First-principles data

Calculations on an O atom (in C4H10GaO; bonded to C and Ga, and to Ga of the surface; accepting an H bond from O) of the adsorbed product of the step O-GaEt2* + N2O → O-GaEt(OEt)* + N2 (earlier: GaEt3 binds at O-H and loses Et as C2H6) on (010)-oriented β-Ga2O3 with a hydroxylated surface (terminal OH: 5.8 × 10¹⁴ cm⁻², bridging OH: 5.8 × 10¹⁴ cm⁻²) (coverage 0.73 × 10¹⁴ cm⁻²) with HSE06 ΔSCF on r2SCAN+rVV10 geometries (remark: not checked against measurements; the product may have lower forms) yield a core-level O 1s binding-energy shift (relative to O bonded to N in gaseous N2O) of -4.81 eV.
Calculations on a complex of a substitutional F impurity at the O site and an Al-site vacancy (F_O–V_Al) in rhombohedral AlLaO3 (charge -2, atom: O with 1 Al at 1.81 Å and 4 La at 2.39 to 2.75 Å, 2.1 Å from the defect) with HSE06 ΔSCF on r2SCAN geometries (remark: such values missed their lab check) yield a core-level O 1s binding-energy shift (relative to the perfect crystal) of -1.11 eV.
With LAK ΔSCF on r2SCAN geometries, we obtain for an O atom (neighbours Zn at 1.88 Å (which has 4 O), Ga at 1.89 Å (5 O), Ga at 1.96 Å (5 O); 2.8 Å from the defect) at interstitial H (charge -1; as H on metal; nearest metals Zn at 1.6 Å, In at 1.9 Å, Zn at 2.5 Å, Ga at 3.5 Å and Ga at 3.5 Å) in am-InGaZnO4 (remark: not checked against measurements; a learned potential made the glass; usually not the lowest form at this charge; without the cell's charged background, about 0.2 eV higher per unit of positive charge) a core-level O 1s binding-energy shift (relative to its element's mean in the defect-free film) of -0.38 eV.
Calculations on an O atom (neighbours Ga at 1.80 Å (which has 4 O), Zn at 1.91 Å (4 O), Zn at 1.92 Å (4 O)) in gallium zinc oxide (amorphous, 1 Ga per 2 Zn) (defect-free, melt-quenched sample 5) with LAK ΔSCF on r2SCAN geometries (remark: not checked against measurements; a learned potential made the glass) yield a core-level O 1s binding-energy shift (relative to its element's mean in the defect-free film) of -0.74 eV.
With PBEsol ΔSCF on r2SCAN geometries, we obtain for a complex of a substitutional Sr impurity at the Hf site and a substitutional W impurity at the Hf site (Sr_Hf–W_Hf) in monoclinic HfO2 (P21/c, monoclinic) (charge 0, atom: O with 1 W at 1.83 Å, 1 Hf at 2.21 Å and 1 Sr at 2.49 Å, 1.8 Å from the defect) (remark: such values missed their lab check) a core-level O 1s binding-energy shift (relative to the same site in the perfect crystal) of 0.59 eV and a core-level O 1s binding-energy shift (relative to the mean over O's sites in the perfect crystal) of 0.35 eV.
With PBEsol ΔSCF on HSE06 geometries, we obtain for an O atom (bonded to 1 H at 0.98 Å, 1 Si at 1.67 Å and 1 Hf at 2.39 Å; bonded to the added H; 0.8 Å into the amorphous SiO2 from the interface) at interstitial H (charge +1; 1.7 Å into the amorphous SiO2 from the interface) in a stack of amorphous SiO2 with a monoclinic HfO2(001) overlayer (remark: atoms' shifts narrowly missed their lab check; one small model of the interface; includes this model's interface dipole) a core-level O 1s binding-energy shift (relative to the mean line inside the monoclinic HfO2 without the defect) of 3.17 eV, an initial-state part of the O 1s shift (relative to the mean line inside the monoclinic HfO2 without the defect) of 1.78 eV and a final-state (screening) part of the O 1s shift (relative to the mean line inside the monoclinic HfO2 without the defect) of 1.39 eV.
With HSE06 ΔSCF, we obtain for an O atom (bonded to 1 Si at 1.63 Å and 2 Zr at 2.17 to 2.33 Å; 4.8 Å from the defect's centre; 0.1 Å into the amorphous ZrO2 from the interface) at an O vacancy (charge +2; 2.8 Å into the amorphous ZrO2 from the interface) in a stack of amorphous ZrO2 on amorphous SiO2 (remark: atoms' shifts narrowly missed their lab check; one small model of the interface; includes a wider rearrangement of the stack; atoms move off their sites) a core-level O 1s binding-energy shift (relative to the same atom without the defect) of 1.16 eV.
Calculations on the O atom (of those within 4 Å) whose 1s level changes most at an O vacancy holding one H (charge +1) in gallium zinc oxide (amorphous, 1 Ga per 1 Zn) with LAK ΔSCF on r2SCAN geometries (remark: not checked against measurements; a learned potential made the glass; without the cell's charged background, about 0.2 eV higher per unit of positive charge; some sites include a lasting rearrangement of the glass) yield a core-level O 1s binding-energy shift (relative to its element's mean in the defect-free film, mean over 24 sites) of 0.30 eV, a core-level O 1s binding-energy shift (relative to its element's mean in the defect-free film, lowest of 24 sites) of -0.55 eV, a core-level O 1s binding-energy shift (relative to its element's mean in the defect-free film, highest of 24 sites) of 0.90 eV, a core-level O 1s binding-energy shift (relative to its element's mean in the defect-free film, mean over the 9 sites where it's bonded to 2 Ga and 1 Zn) of 0.29 eV, a core-level O 1s binding-energy shift (relative to its element's mean in the defect-free film, mean over the 6 sites where it's bonded to 2 Ga and 2 Zn) of 0.41 eV and a core-level O 1s binding-energy shift (relative to its element's mean in the defect-free film, mean over the 4 sites where it's bonded to 3 Ga) of 0.53 eV.
Calculations on an O atom (of a hydroxyl; neighbours Ga at 1.88 Å (which has 4 O), Zn at 2.02 Å (4 O); H at 0.980 Å; 0.98 Å from the defect) at interstitial H (charge +1; as a hydroxyl; nearest metals Ga at 2.4 Å, Zn at 2.4 Å, Ga at 2.6 Å, Ga at 3.1 Å and Ga at 3.3 Å) in amorphous Ga-Zn oxide (Ga:Zn = 2:1) with LAK ΔSCF on r2SCAN geometries (remark: a learned potential made the glass; without the cell's charged background, about 0.2 eV higher per unit of positive charge) yield a core-level O 1s binding-energy shift (relative to its element's mean in the defect-free film) of 1.68 eV.
Calculations on an O atom (neighbours Ga at 1.80 Å (which has 4 O), In at 2.10 Å (5 O), In at 2.16 Å (6 O)) in amorphous indium gallium zinc oxide with an atomic ratio of In:Ga:Zn = 3:2:1 (defect-free, melt-quenched sample 6) with LAK ΔSCF on r2SCAN geometries (remark: not checked against measurements; a learned potential made the glass) yield a core-level O 1s binding-energy shift (relative to its element's mean in the defect-free film) of 0.19 eV.
With HSE06 ΔSCF on r2SCAN geometries, we obtain for a complex of a substitutional Hf impurity at the Ge site and a substitutional P impurity at the Ge site (Hf_Ge–P_Ge) in α-quartz GeO2 (P3121, trigonal) (charge +1, atom: O with 1 P at 1.52 Å and 1 Hf at 2.01 Å, 1.5 Å from the defect) (remark: such values missed their lab check) a core-level O 1s binding-energy shift (relative to the perfect crystal) of 1.54 eV.
Calculations on an O atom (bonded to 3 Hf at 2.02 to 2.08 Å; 2.7 Å from the defect's centre; 3.5 Å into the amorphous HfO2 from the interface) at an O vacancy (charge +2; 5.3 Å into the amorphous HfO2 from the interface) in a stack of HfO2 layer on the (001) surface of silicon with r2SCAN ΔSCF on HSE06 geometries (remark: atoms' shifts narrowly missed their lab check; one small model of the interface; includes a wider rearrangement of the stack; atoms move off their sites; the defect has rebonded away from its first site; not converged with the cell's size) yield a core-level O 1s binding-energy shift (relative to the mean line inside the amorphous HfO2 without the defect) of 0.47 eV.